First-principles data

## ZrIr2In (P4/mmm)
DFT-PBEsol results
density of states within about 0.4 eV of the Fermi level: 0.389 states/eV per atom

## SrCa2YPt (P2/m), Ba substituting for Sr, 1 in 6
DFT (r2SCAN) results
density of states within about 0.4 eV of the Fermi level: 0.746 states/eV per atom

## Hf2Ni (I4/mcm, No. 140), point defect Cu_Ni, with 12.5% copper
r²SCAN+rVV10+SOC results
remark: doubtful: the average over energy may be far from the value at the Fermi level itself, and can even change the other way
density of states within about 0.4 eV of the Fermi level: 1.000 states/eV per atom

## TiPd3 (I4/mmm, No. 139), point defect V_Ti^0, cell size N_atoms = 32
DFT (r2SCAN) results
density of states within about 0.4 eV of the Fermi level: 0.689 states/eV per atom

## Nb2WTiC4 (R3m, No. 160), point defect V_C^0 (next to 6 Nb), cell size N_atoms = 32
r²SCAN+SOC results
density of states within about 0.4 eV of the Fermi level: 0.343 states/eV per atom

## HfTi7C2N2 (Pmm2, No. 25), point defect P_C (site 2 of 2), on 1 of 8 sublattice sites
DFT-PBEsol results
density of states within about 0.4 eV of the Fermi level: 0.577 states/eV per atom

## Cr3Si-type Nb3Rh, point defect Cu_Rh, on 1 of 8 sublattice sites
optB88-vdW results
density of states within about 0.4 eV of the Fermi level: 0.964 states/eV per atom

## Au2AgTe4 (C2/c, No. 15), point defect N_i^0, cell size N_atoms = 28
hybrid DFT (HSE06) results
density of states within about 0.4 eV of the Fermi level: 0.307 states/eV per atom

## ScPdGa5 (P4/mmm, No. 123), point defect V_Pd^0, cell size N_atoms = 28
r²SCAN+rVV10 results
density of states within about 0.4 eV of the Fermi level: 0.314 states/eV per atom

## CaIn2SnTe4 (P2/m)
DFT-PBEsol results
density of states within about 0.4 eV of the Fermi level: 0.436 states/eV per atom

## TaVSi2As2 (P4mm, No. 99), point defect W_V, on 1 of 4 sublattice sites
DFT (r2SCAN) results
density of states within about 0.4 eV of the Fermi level: 0.244 states/eV per atom

## CaMg2Pd9 (P4/mmm, No. 123), point defect Ni_Pd (site 3 of 4), on 1 of 18 sublattice sites
DFT-PBEsol results
density of states within about 0.4 eV of the Fermi level: 0.861 states/eV per atom
spin polarisation near the Fermi level: -6.80 %
net spin moment of the cell: 1.063 μB
largest spin moment on one atom: 0.539 μB

## Ca3Ni4Si4 (I-43m, No. 217)
DFT-PBEsol results
density of states within about 0.4 eV of the Fermi level: 0.530 states/eV per atom

## RbCoO6I (P312), neutral O interstitial, 27-atom cell
DFT-PBEsol results
density of states within about 0.4 eV of the Fermi level: 0.365 states/eV per atom
spin polarisation near the Fermi level: -58.96 %
net spin moment of the cell: 3 μB
largest spin moment on one atom: 0.644 μB

## Ni3Cu5 (Cmmm)
hybrid DFT (HSE06) results
density of states within about 0.4 eV of the Fermi level: 0.422 states/eV per atom
shear modulus (Hill average): 42.25 GPa
Young's modulus (Hill average): 116.1 GPa
Poisson's ratio (Hill average): 0.374
longitudinal speed of sound in a polycrystal: 4.815 km/s
transverse speed of sound in a polycrystal: 2.160 km/s

## Sr3CaAl8 (R3m), K substituting for Sr (next to 12 Al, 3 Ca and 1 Sr), 1 in 12
r²SCAN+SOC results
density of states within about 0.4 eV of the Fermi level: 0.494 states/eV per atom

## Pt9Pd2Au (P4/mmm, No. 123), point defect V_Pt^0 (site 2 of 4), cell size N_atoms = 24
SCAN+rVV10 results
density of states within about 0.4 eV of the Fermi level: 1.280 states/eV per atom

## Mg2Ni3As (R-3m, No. 166)
DFT (LDA) results
density of states within about 0.4 eV of the Fermi level: 0.504 states/eV per atom

## YRh2Bi2 (Pmmn, No. 59), point defect V_Bi^0 (10-fold site), cell size N_atoms = 30
DFT-PBEsol results
density of states within about 0.4 eV of the Fermi level: 0.583 states/eV per atom

## Sc4AsS3 (I4/mmm, No. 139), point defect V_Sc^0 (next to 1 As and 5 S), cell size N_atoms = 32
DFT (r2SCAN) results
density of states within about 0.4 eV of the Fermi level: 0.416 states/eV per atom

## CaRhGe2 (C2/m), Ru substituting for Rh, 1 in 8
rev-vdW-DF2 results
density of states within about 0.4 eV of the Fermi level: 0.524 states/eV per atom

## La4Pt3Ni (Pmm2, No. 25)
DFT-PBEsol results
density of states within about 0.4 eV of the Fermi level: 0.737 states/eV per atom

## Hf2ZrV2Se10 (C2/m, No. 12)
rVV10 results
density of states within about 0.4 eV of the Fermi level: 0.503 states/eV per atom
spin polarisation near the Fermi level: 67.45 %
shear modulus (Hill average): 20.65 GPa
Young's modulus (Hill average): 52.35 GPa
largest spin moment on one atom: 1.267 μB
Poisson's ratio (Hill average): 0.267

## Sc5Ga2Si (Fmmm, No. 69), point defect Mg_Sc (11-fold site), on 1 of 20 sublattice sites
DFT (r2SCAN) results
density of states within about 0.4 eV of the Fermi level: 0.910 states/eV per atom